Relaxed structures from a DFT study of these cases:
- N on O's site with added H near the interface of amorphous Al2O3 on amorphous InGa3Zn2O8
- N on O's site near the interface of amorphous Al2O3 on amorphous InGa3Zn2O8

They can include metastable forms and reference structures, such as a clean host or a free molecule. Learned potentials proposed many of the starting structures, and made any amorphous part.

A periodic cell (Al52Ga30HIn10NO157Zn20, charge +4), relaxed in r2SCAN:
271
Lattice="11 0 0 0 11 0 0 0 25.3497" pbc="T T T"
Ga 8.481 4.008 0.099
O 0.326 10.038 0.25
Ga 5.347 5.088 0.302
In 2.493 3.901 0.42
O 7.858 9.135 0.424
Zn 3.669 0.795 0.809
Ga 9.614 9.203 0.823
O 6.289 6.66 0.98
O 3.719 5.512 1.136
O 9.047 5.502 1.06
Ga 3.173 7.256 1.083
Zn 8.041 1.127 1.178
O 5.862 3.325 1.176
In 0.007 6.302 1.19
O 1.478 7.923 1.306
O 9.038 2.857 1.48
Zn 0.041 2.988 1.617
O 0.357 1.091 1.771
O 2.993 2.392 1.762
Zn 1.337 10.058 1.916
O 9.058 10.672 2.048
O 9.858 7.925 2.246
O 3.134 10.525 2.164
O 6.529 0.816 2.34
O 0.669 4.64 2.353
O 4.259 7.907 2.453
Zn 8.396 6.583 2.578
Ga 5.888 2.506 2.81
Ga 5.793 6.934 2.776
Ga 10.216 0.525 3.227
Zn 8.963 3.684 3.202
In 7.212 10.034 3.151
O 7.192 7.992 3.308
Ga 3.883 9.46 3.382
Ga 2.78 2.096 3.548
O 5.853 5.373 3.715
O 0.335 10.015 3.683
Ga 10.656 8.252 3.851
O 7.251 2.953 4.04
O 0.886 6.938 3.976
O 4.571 2.338 4.072
Ga 1.087 5.013 4.111
O 8.812 5.371 4.103
O 9.839 2.061 4.192
O 5.334 10.096 4.335
O 1.648 3.159 4.494
O 8.546 10.862 4.692
O 2.807 0.646 4.814
O 3.106 8.821 4.975
O 2.705 5.48 5.066
Zn 4.547 5.709 5.071
Zn 1.663 10.12 5.131
Ga 7.923 1.596 5.188
Ga 4.601 1.016 5.449
In 7.196 4.684 5.365
O 9.79 8.091 5.44
Zn 2.048 7.27 5.542
Zn 10.486 3.012 5.794
O 0.114 4.846 5.751
Zn 9.725 6.174 5.805
O 5.265 7.267 5.891
Ga 4.992 9.031 5.903
O 6.35 1.017 6.051
O 8.492 2.904 6.439
In 2.421 3.878 6.406
In 8.762 9.594 6.362
O 5.352 4.42 6.559
O 3.626 2.152 6.818
O 6.789 9.169 6.849
O 0.84 10.358 6.845
O 8.063 5.905 6.914
O 4.47 10.444 7.046
Zn 2.003 0.874 7.05
O 0.893 2.532 7.179
O 1.36 7.416 7.328
Zn 6.46 7.104 7.416
Ga 6.364 10.851 7.649
O 3.545 5.224 7.716
N 5.014 5.181 7.722
O 8.315 0.263 7.798
Ga 0.601 8.919 7.971
O 9.724 9.033 8.235
Ga 4.234 1.912 8.514
In 7.923 2.481 8.451
Zn 2.736 6.798 8.535
O 5.998 1.499 8.666
Zn 8.519 5.329 8.732
O 4.141 8.101 8.698
O 2.978 0.542 8.916
Ga 0.169 2.708 8.853
O 9.651 3.657 9.043
Ga 3.91 9.901 8.985
O 7.229 7.364 9.29
Ga 9.3 10.801 9.325
O 10.768 0.973 9.398
Ga 5.375 4.568 9.511
O 5.769 10.088 9.506
O 7.133 4.139 9.584
Ga 8.929 7.992 9.639
O 1.157 9.292 9.702
O 9.784 6.401 9.825
O 4.17 3.148 9.857
O 1.365 3.679 9.899
Zn 1.378 0.168 10.132
O 8.141 1.142 10.258
O 1.885 6.532 10.38
In 5.515 8.047 10.36
Zn 6.251 0.669 10.551
O 4.844 5.955 10.614
O 9.112 9.504 10.697
In 0.009 5.096 10.817
Ga 2.712 3.009 10.997
O 3.474 9.435 10.963
H 7.735 4.603 11.21
Ga 1.884 8.351 11.177
O 2.316 1.294 11.496
Ga 3.247 5.892 11.505
In 9.405 1.708 11.722
O 10.54 3.316 11.948
O 10.78 0.127 12.016
O 8.136 4.979 12.031
O 5.301 1.016 12.143
O 3.171 4.235 12.288
Zn 3.804 10.822 12.3
O 5.974 7.926 12.37
O 0.448 8.279 12.458
Ga 9.919 9.438 12.491
Zn 7.57 6.752 12.557
O 2.833 7.296 12.652
Ga 1.216 0.822 12.945
O 0.456 5.385 12.9
O 8.462 8.417 13.116
O 8.286 1.427 13.482
O 6.339 3.431 13.511
Ga 6.343 1.514 13.592
Al 10.997 3.801 13.639
Al 0.804 6.917 13.65
O 2.325 10.571 13.609
Zn 4.561 4.226 13.698
Al 7.879 4.284 13.698
Ga 6.748 8.899 13.746
O 0.94 2.273 13.963
O 6.362 10.595 14.234
Al 3.526 7.308 14.28
O 9.992 10.223 14.334
O 9.391 3.72 14.456
O 7.737 5.879 14.458
O 4.701 6.031 14.465
O 10.502 7.242 14.811
Ga 9.297 0.817 14.948
O 2.065 6.476 14.907
O 3.597 8.903 15.037
O 3.416 3.675 15.338
O 6.286 7.936 15.292
O 5.626 1.682 15.406
Al 2.353 10.232 15.372
Al 8.982 6.58 15.522
Al 10.292 8.908 15.474
O 0.67 4.066 15.565
Al 1.255 2.263 15.776
Al 2.221 4.946 15.764
Al 6.328 0.153 15.93
Al 5.683 6.282 15.936
O 2.376 0.918 15.977
O 10.467 1.798 16.107
O 0.843 9.489 16.061
O 8.073 0.323 16.245
O 8.796 8.28 16.181
Al 4.797 3.015 16.271
Al 9.844 3.586 16.331
O 5.849 4.473 16.498
O 9.157 5.233 16.665
Al 4.304 8.929 16.675
Al 7.151 8.438 16.813
O 5.812 9.778 16.86
O 8.164 2.957 16.987
O 4.318 7.192 17.004
O 7.025 6.543 17.212
Al 7.487 4.615 17.275
O 3.039 9.982 17.301
O 2.407 5.196 17.493
Al 8.142 1.357 17.7
O 4.345 2.123 17.707
O 1.615 2.529 17.674
Al 2.809 0.977 17.84
Al 1.229 9.479 17.835
Al 3.008 6.743 18.142
O 10.487 3.55 18.213
O 1.585 7.773 18.217
O 6.624 0.716 18.353
O 1.175 0.171 18.519
Al 0.092 1.771 18.528
O 10.529 9.104 18.519
Al 1.386 4.186 18.589
O 7.33 8.661 18.558
O 9.524 0.852 18.659
O 7.741 4.741 19.041
Al 7.558 6.895 18.956
O 9.298 6.73 19.095
Al 5.194 1.599 19.213
Al 9.655 4.936 19.206
Al 10.986 7.424 19.166
O 0.456 5.571 19.335
Al 6.574 10.11 19.417
Al 9.62 10.246 19.526
O 3.555 0.788 19.579
O 3.732 6.647 19.711
O 4.999 9.262 19.725
O 6.226 6.438 20.029
O 2.41 4 20.081
O 0.768 1.911 20.188
O 6.058 2.907 20.153
Al 6.36 4.692 20.447
O 8.09 10.158 20.403
Al 1.267 0.134 20.465
O 5.785 0.446 20.638
O 2.352 9.671 20.622
Al 5.14 7.743 20.683
Al 4.036 10.415 20.729
Al 3.206 5.424 20.836
O 9.822 4.544 20.9
O 0.31 7.594 20.875
O 10.665 10.467 20.87
Al 1.666 2.89 21.315
Al 0.309 5.735 21.447
Al 6.605 1.772 21.5
O 4.675 4.719 21.545
Al 1.921 8.117 21.618
O 2.043 6.233 21.83
O 6.48 8.341 21.776
O 7.355 4.795 21.949
O 8.311 2.111 21.98
O 3.843 8.017 21.959
Al 7.776 9.439 22.008
Al 8.857 3.833 22.141
O 1.329 0.484 22.26
O 3.057 2.381 22.33
O 0.831 3.995 22.332
Al 10.876 10.238 22.62
O 4.16 10.759 22.596
Al 4.381 3.448 22.742
O 9.349 9.034 22.738
O 5.782 2.41 22.909
O 10.436 6.024 22.995
O 7.213 10.887 23.009
Al 2.786 0.771 23.128
O 1.089 8.938 23.091
Al 6.827 5.729 23.337
Al 8.513 1.114 23.483
Al 9.582 7.436 23.513
Al 4.366 7.831 23.608
O 10.145 0.51 23.841
O 9.434 3.807 23.835
Al 5.556 10.631 23.765
Al 0.153 4.38 23.89
O 5.276 6.34 23.911
O 7.887 7 23.936
O 5.539 8.956 24.384
O 4.277 3.688 24.509
O 6.852 4.417 24.587
O 2.988 7.979 24.71
O 2.25 0.651 24.776
O 7.68 1.896 24.816
Al 5.93 2.519 24.796
Al 1.194 8.523 24.827
O 5.172 0.867 24.968
O 0.629 2.798 25.032
O 1.135 5.33 25.03
O 10.464 7.806 25
Al 6.844 7.916 25.118
Al 0.51 0.922 25.181

A periodic cell (Al52Ga30HIn10NO157Zn20, charge +5, net moment 1 μB), relaxed in r2SCAN:
271
Lattice="11 0 0 0 11 0 0 0 25.3497" pbc="T T T"
Ga 8.487 3.971 -0.001
Ga 5.347 5.072 0.244
O 0.367 9.996 0.19
In 2.509 3.869 0.367
O 7.826 9.037 0.598
Zn 3.655 0.806 0.815
Ga 9.643 9.167 0.802
O 9.078 5.455 0.987
O 6.295 6.593 1.02
Ga 3.186 7.205 1.04
Zn 8.077 1.123 1.113
O 5.863 3.313 1.141
O 3.729 5.466 1.113
In 0.028 6.261 1.165
O 1.498 7.879 1.288
O 9.107 2.819 1.357
Zn 0.12 2.973 1.582
O 0.408 1.069 1.687
O 2.983 2.401 1.793
Zn 1.403 10.013 1.828
O 9.137 10.67 1.974
O 9.924 7.912 2.25
O 3.146 10.588 2.291
O 6.639 0.808 2.374
O 0.741 4.635 2.362
O 4.268 7.826 2.449
Zn 8.454 6.564 2.498
Ga 5.957 2.489 2.758
Ga 5.838 6.893 2.81
Zn 9.063 3.698 3.034
In 7.347 9.939 3.006
Ga 10.296 0.531 3.145
O 7.278 7.91 3.327
Ga 3.986 9.407 3.33
Ga 2.827 2.196 3.596
O 0.417 10.009 3.607
O 9.088 5.362 3.946
Ga 10.689 8.26 3.858
O 4.633 2.439 4.042
O 7.321 3.039 3.95
O 9.957 2.101 4.059
Ga 1.169 5.033 4.119
O 5.982 5.575 4.072
O 0.926 6.942 4.077
O 5.521 9.889 4.202
O 1.684 3.209 4.575
O 8.61 10.944 4.613
Ga 7.94 1.647 5.03
O 3.237 8.87 5.018
Zn 1.791 10.223 4.977
O 2.892 0.815 5.066
O 2.855 5.509 5.158
In 7.653 4.792 5.306
Zn 4.688 5.671 5.43
Zn 2.2 7.306 5.533
O 9.843 8.256 5.478
Ga 4.653 1.426 5.607
Zn 10.601 2.965 5.693
O 0.245 4.836 5.835
Ga 5.186 9.12 5.835
O 6.408 1.091 6.08
Zn 10.331 6.486 6.189
O 8.623 2.879 6.322
In 9.085 9.949 6.386
O 5.262 7.334 6.508
O 0.573 10.524 6.511
In 2.196 4.083 6.632
O 5.928 4.508 6.69
O 7.028 9.297 6.698
O 3.802 2.562 6.894
O 8.513 6.011 6.922
Zn 1.941 0.955 6.983
O 4.598 10.385 7.068
O 1.06 7.368 7.154
O 0.816 2.529 7.301
Zn 7.268 7.451 7.263
H 4.75 7.485 7.406
Ga 0.603 9.075 7.648
Ga 6.399 10.82 7.715
O 8.377 0.259 7.991
N 5.961 4.768 7.992
O 3.022 5.42 8.011
In 7.92 2.355 8.263
O 9.879 9.161 8.384
Ga 4.268 1.975 8.568
O 3.022 0.63 8.721
O 6.017 1.471 8.723
O 7.013 4.311 8.653
O 4.179 7.97 8.696
Zn 8.843 5.294 8.751
Zn 2.324 7.128 8.792
Ga 3.777 9.807 8.78
O 1.871 9.314 8.908
Ga 0.137 2.689 9.031
Ga 4.362 4.943 9.102
O 9.467 3.439 9.211
O 7.542 7.501 9.227
O 5.682 10.029 9.524
O 10.959 0.902 9.606
Ga 9.384 10.922 9.657
O 4.054 3.262 9.835
O 1.279 3.915 9.824
Ga 9.22 8.051 9.78
O 9.933 6.379 9.965
Zn 1.658 0 10.073
In 5.726 7.953 10.181
O 8.148 1.168 10.433
O 4.803 5.988 10.505
Zn 6.268 0.576 10.608
O 1.944 6.845 10.798
O 9.488 9.496 10.944
Ga 2.559 3.184 10.96
O 3.037 9.782 11.069
In 0.282 5.352 11.155
O 2.163 1.473 11.406
In 9.098 2.491 11.736
Ga 3.478 6.127 11.748
O 10.87 3.457 12.048
Ga 2.12 8.484 11.967
O 5.185 1.094 12.077
O 6.262 7.54 12.1
O 3.015 4.419 12.25
O 8.195 4.451 12.151
Zn 7.771 6.271 12.248
Zn 3.584 0.14 12.38
O 10.178 0.802 12.763
Ga 0.947 1.235 12.83
Ga 9.833 9.245 12.849
O 3.44 7.521 12.931
O 0.547 8.343 12.944
O 8.588 7.879 13.102
O 0.423 5.626 13.221
O 1.951 10.77 13.421
Ga 6.157 1.732 13.477
O 8.012 2.015 13.609
O 6.006 3.583 13.617
Ga 6.834 8.489 13.595
Zn 4.169 4.018 13.742
Al 7.825 3.977 13.846
O 6.641 10.271 13.831
Al 0.142 3.973 13.854
O 1.298 2.583 13.957
Al 0.644 7.026 14.226
O 9.744 9.996 14.525
O 9.506 3.873 14.577
Ga 9.415 0.868 14.663
O 7.52 5.599 14.668
Al 3.762 7.458 14.791
O 4.257 5.671 14.892
O 5.834 7.626 14.996
O 2.1 6.727 15.123
O 3.438 9.246 15.059
Al 2.057 10.371 15.139
O 5.521 1.372 15.206
O 10.378 7.232 15.386
O 3.302 3.383 15.467
Al 6.495 10.898 15.457
Al 5.912 5.783 15.562
O 0.845 4.226 15.685
Al 8.792 6.469 15.709
Al 1.507 2.424 15.764
Al 2.525 5.076 15.769
O 10.573 1.829 15.891
O 8.106 0.339 16.009
O 2.353 0.874 15.99
Al 10.016 8.94 16.008
O 8.315 8.202 16.058
O 0.757 9.565 16.052
Al 4.798 2.708 16.206
Al 9.852 3.494 16.374
O 5.873 4.123 16.436
O 5.78 9.751 16.543
Al 6.671 8.19 16.714
Al 4.12 9.281 16.705
O 9.066 5.127 16.864
O 4.107 7.551 16.911
O 8.163 2.819 16.959
O 6.798 6.35 17.107
Al 7.406 4.381 17.326
O 2.634 5.247 17.515
Al 8.089 1.188 17.561
O 3 10.119 17.649
O 4.37 1.92 17.684
O 1.641 2.518 17.713
Al 1.237 9.55 17.786
Al 2.768 0.951 17.897
Al 2.978 6.895 18.107
O 10.309 9.073 18.135
O 10.424 3.418 18.19
O 1.511 7.869 18.228
O 6.632 0.578 18.357
Al 1.402 4.246 18.407
O 7.008 8.505 18.435
O 1.048 0.165 18.571
O 9.477 0.774 18.569
Al 0.05 1.753 18.559
O 0.321 5.607 18.811
Al 7.411 6.802 18.879
O 7.646 4.694 19.047
Al 9.609 4.96 18.997
O 9.154 6.768 19.035
Al 10.897 7.363 18.992
Al 5.197 1.501 19.212
Al 6.53 10.016 19.356
Al 9.581 10.184 19.408
O 3.49 0.85 19.697
O 3.656 6.726 19.705
O 4.941 9.262 19.756
O 2.251 4.09 20.025
O 6.13 6.385 20.024
O 6.009 2.864 20.129
O 0.68 1.865 20.248
O 8.065 9.95 20.296
Al 6.299 4.649 20.431
Al 1.218 0.104 20.474
O 5.79 0.397 20.641
O 2.316 9.654 20.635
O 0.268 7.486 20.72
Al 5.074 7.722 20.663
Al 3.991 10.418 20.739
O 9.856 4.635 20.762
Al 3.149 5.446 20.779
O 10.631 10.323 20.78
Al 1.603 2.936 21.242
Al 6.59 1.752 21.459
O 4.597 4.683 21.503
Al 0.24 5.744 21.482
Al 1.885 8.076 21.538
O 1.981 6.215 21.809
O 6.413 8.266 21.822
O 8.303 2.115 21.91
O 7.349 4.785 21.907
Al 8.892 3.854 22.014
O 3.794 7.983 21.958
Al 7.723 9.377 21.956
O 1.248 0.369 22.293
O 2.958 2.369 22.299
O 0.762 3.996 22.302
Al 10.821 10.154 22.568
O 4.128 10.751 22.611
Al 4.326 3.397 22.686
O 9.293 8.999 22.724
O 5.739 2.37 22.871
O 10.372 6.005 23.008
O 1.008 8.815 23.03
O 7.206 10.863 22.964
Al 2.725 0.748 23.093
Al 6.821 5.736 23.287
Al 8.506 1.117 23.416
Al 9.544 7.422 23.52
Al 4.383 7.844 23.577
O 9.427 3.754 23.743
O 10.104 0.462 23.823
Al 5.545 10.634 23.75
Al 0.137 4.329 23.879
O 5.28 6.343 23.932
O 7.864 6.993 23.964
O 5.546 8.96 24.407
O 4.266 3.656 24.465
O 6.841 4.404 24.535
Al 5.917 2.503 24.746
O 2.999 7.977 24.692
O 2.265 0.658 24.77
O 7.663 1.884 24.76
Al 1.194 8.47 24.769
O 5.183 0.848 24.993
O 0.639 2.782 24.981
O 1.136 5.304 24.997
O 10.442 7.785 25.001
Al 0.503 0.889 25.117
Al 6.815 7.881 25.146

A periodic cell (Al52Ga30HIn10NO157Zn20, charge +5, net moment 1 μB), relaxed in r2SCAN:
271
Lattice="11 0 0 0 11 0 0 0 25.3497" pbc="T T T"
Ga 8.48 3.982 0.073
Ga 5.341 5.077 0.277
O 0.327 10.038 0.253
In 2.495 3.89 0.41
O 7.837 9.103 0.476
Zn 3.67 0.776 0.796
Ga 9.61 9.201 0.81
O 9.052 5.472 1.05
O 6.308 6.63 0.984
O 3.727 5.502 1.143
Ga 3.163 7.236 1.062
Zn 8.035 1.111 1.163
O 5.866 3.314 1.169
In 0.002 6.298 1.151
O 1.48 7.924 1.308
O 9.046 2.834 1.458
Zn 0.042 2.987 1.598
O 3.02 2.383 1.743
O 0.377 1.093 1.785
Zn 1.341 10.06 1.911
O 9.069 10.668 2.036
O 9.859 7.916 2.23
O 6.541 0.789 2.347
O 0.678 4.648 2.316
O 3.115 10.594 2.253
O 4.261 7.907 2.425
Zn 8.395 6.582 2.533
Ga 5.796 6.929 2.75
Ga 5.855 2.464 2.782
In 7.229 9.999 3.132
Ga 10.215 0.534 3.219
Zn 8.951 3.69 3.153
O 7.195 7.961 3.332
Ga 3.893 9.441 3.377
Ga 2.766 2.017 3.513
O 0.335 10.012 3.685
O 5.825 5.441 3.819
Ga 10.647 8.254 3.83
O 7.213 2.977 4
O 0.863 6.925 3.993
O 4.55 2.27 4.054
Ga 1.095 5.001 4.064
O 8.831 5.371 4.073
O 9.807 2.076 4.176
O 5.351 10.031 4.338
O 1.642 3.136 4.413
O 8.556 10.883 4.665
O 2.771 0.641 4.902
O 3.131 8.763 4.979
Ga 7.892 1.61 5.131
O 2.693 5.468 5.082
Zn 4.5 5.862 5.099
Zn 1.673 10.064 5.124
In 7.224 4.692 5.326
O 9.789 8.099 5.431
Ga 4.582 1.021 5.483
Zn 1.988 7.254 5.563
O 0.133 4.809 5.727
Zn 10.414 3.008 5.796
Zn 9.769 6.177 5.751
Ga 4.989 9.011 5.917
O 6.345 1.026 6.041
O 5.227 7.244 6.182
In 2.314 3.811 6.328
O 8.426 2.935 6.399
In 8.883 9.688 6.354
O 5.238 4.465 6.59
O 3.631 2.187 6.836
O 6.878 9.219 6.771
O 0.808 10.306 6.827
O 8.098 5.891 6.875
Zn 1.983 0.84 7.027
O 4.498 10.426 7.058
O 0.839 2.476 7.152
Zn 6.776 7.305 7.345
O 1.358 7.38 7.361
Ga 6.382 10.852 7.632
N 4.794 4.902 7.747
O 8.341 0.287 7.806
O 3.441 5.078 7.764
Ga 0.609 8.898 8.001
O 9.733 9.035 8.25
In 7.925 2.456 8.43
Ga 4.22 1.893 8.532
Zn 2.713 6.785 8.59
O 5.993 1.49 8.662
Zn 8.569 5.314 8.706
O 4.104 8.082 8.778
O 2.96 0.527 8.887
Ga 0.172 2.686 8.855
O 9.642 3.624 8.987
Ga 3.91 9.893 9.024
O 7.285 7.374 9.274
O 10.789 0.955 9.406
Ga 9.311 10.802 9.351
O 7.131 4.154 9.502
O 5.792 10.07 9.485
Ga 5.393 4.54 9.615
Ga 8.983 7.988 9.672
O 1.155 9.265 9.73
O 9.821 6.383 9.804
O 4.185 3.131 9.884
O 1.373 3.676 9.874
Zn 1.393 0.145 10.159
O 8.152 1.143 10.266
In 5.562 8.039 10.347
O 1.889 6.517 10.418
Zn 6.267 0.646 10.552
O 4.859 5.956 10.615
O 9.134 9.5 10.719
In 0.053 5.111 10.835
Ga 2.701 3.018 11.008
O 3.456 9.513 10.969
H 7.773 4.623 11.222
Ga 1.915 8.367 11.223
O 2.316 1.306 11.5
Ga 3.271 5.905 11.538
In 9.414 1.715 11.739
O 10.557 3.325 11.941
O 10.789 0.131 12.025
O 8.164 4.995 12.04
O 5.317 1.032 12.131
O 3.179 4.243 12.292
O 6.012 7.936 12.349
Zn 3.82 10.853 12.336
O 0.469 8.277 12.498
Ga 9.938 9.451 12.525
Zn 7.599 6.766 12.588
O 2.939 7.355 12.62
O 0.447 5.397 12.916
Ga 1.223 0.832 12.956
O 8.478 8.433 13.137
O 8.288 1.426 13.483
O 6.345 3.445 13.49
Ga 6.349 1.526 13.589
Al 10.995 3.806 13.649
O 2.33 10.579 13.615
Zn 4.567 4.229 13.72
Al 7.882 4.293 13.707
Al 0.745 6.919 13.7
Ga 6.753 8.913 13.748
O 0.941 2.283 13.965
O 6.347 10.606 14.226
Al 3.531 7.33 14.281
O 10.001 10.235 14.353
O 9.388 3.716 14.456
O 7.737 5.886 14.465
O 4.694 6.04 14.468
O 2.063 6.489 14.877
O 10.474 7.247 14.861
Ga 9.296 0.828 14.96
O 3.591 8.916 15.05
O 3.411 3.683 15.336
O 6.281 7.945 15.284
O 5.622 1.699 15.396
Al 2.348 10.242 15.381
Al 10.28 8.925 15.51
O 0.668 4.079 15.56
Al 8.946 6.598 15.567
Al 1.256 2.274 15.782
Al 2.219 4.96 15.755
Al 6.317 0.167 15.925
Al 5.676 6.292 15.94
O 2.374 0.927 15.978
O 10.467 1.807 16.109
O 0.843 9.493 16.069
O 8.062 0.33 16.243
O 8.774 8.31 16.198
Al 4.788 3.022 16.276
Al 9.839 3.589 16.338
O 5.841 4.48 16.498
O 9.148 5.23 16.675
Al 4.293 8.941 16.689
Al 7.129 8.458 16.817
O 5.801 9.792 16.855
O 8.156 2.956 16.985
O 4.318 7.202 17.007
O 7.031 6.551 17.199
Al 7.478 4.61 17.278
O 3.032 9.996 17.313
O 2.403 5.209 17.483
Al 8.133 1.359 17.703
O 4.34 2.124 17.706
O 1.612 2.538 17.673
Al 2.803 0.982 17.843
Al 1.228 9.486 17.844
Al 3.006 6.749 18.145
O 10.482 3.554 18.21
O 1.585 7.78 18.221
O 6.615 0.719 18.355
O 1.167 0.18 18.52
Al 0.086 1.777 18.528
O 10.524 9.108 18.513
Al 1.386 4.193 18.584
O 7.312 8.665 18.56
O 9.517 0.855 18.657
O 7.735 4.743 19.04
Al 7.554 6.902 18.952
O 9.294 6.735 19.086
Al 5.185 1.602 19.214
Al 9.651 4.941 19.198
Al 10.982 7.429 19.163
O 0.455 5.576 19.331
Al 6.566 10.117 19.419
Al 9.614 10.25 19.522
O 3.547 0.796 19.584
O 3.734 6.65 19.71
O 4.993 9.266 19.725
O 6.225 6.442 20.026
O 2.416 4.004 20.073
O 0.762 1.917 20.188
O 6.05 2.913 20.151
Al 6.359 4.697 20.441
O 8.084 10.156 20.402
Al 1.261 0.14 20.464
O 5.781 0.449 20.639
O 2.344 9.675 20.619
Al 5.136 7.745 20.678
Al 4.028 10.418 20.726
Al 3.207 5.428 20.835
O 9.82 4.55 20.893
O 0.3 7.597 20.874
O 10.658 10.471 20.866
Al 1.67 2.894 21.305
Al 0.308 5.736 21.436
Al 6.602 1.778 21.49
O 4.675 4.727 21.551
Al 1.916 8.119 21.611
O 2.039 6.238 21.822
O 6.471 8.337 21.786
O 7.355 4.794 21.942
O 8.307 2.108 21.971
O 3.838 8.018 21.956
Al 7.771 9.435 22.004
Al 8.857 3.829 22.127
O 1.321 0.484 22.262
O 3.054 2.378 22.328
O 0.836 3.999 22.319
Al 10.872 10.238 22.613
O 4.157 10.755 22.596
Al 4.38 3.444 22.732
O 9.345 9.036 22.736
O 5.777 2.402 22.906
O 10.44 6.021 22.993
O 7.216 10.879 23.015
Al 2.782 0.767 23.122
O 1.085 8.94 23.086
Al 6.83 5.731 23.326
Al 8.513 1.112 23.472
Al 9.585 7.435 23.498
Al 4.367 7.838 23.6
O 10.141 0.505 23.845
O 9.442 3.797 23.82
Al 5.556 10.628 23.758
Al 0.157 4.385 23.871
O 5.287 6.352 23.926
O 7.892 6.998 23.934
O 5.536 8.957 24.391
O 4.279 3.689 24.502
O 6.851 4.412 24.574
O 2.985 7.978 24.703
O 2.252 0.632 24.775
O 7.681 1.897 24.807
Al 5.929 2.513 24.784
Al 1.195 8.53 24.818
O 5.179 0.858 24.972
O 0.637 2.79 25.024
O 1.149 5.328 25.012
O 10.461 7.812 24.99
Al 6.835 7.903 25.109
Al 0.512 0.917 25.169
